* Ga₅BAs₆ [Cm], neutral gallium vacancy (V_Ga) (site 4 of 5), 72-atom cell, μi = μi(pure element): PBEsol (remark: doubtful) formation enthalpy 2.4 eV
* Zr₃MnAl₃Si₂ [P6̄2m], neutral manganese on the silicon site (Mn_Si), 27-atom cell, μi = μi(pure element): r2SCAN formation enthalpy 2.3 eV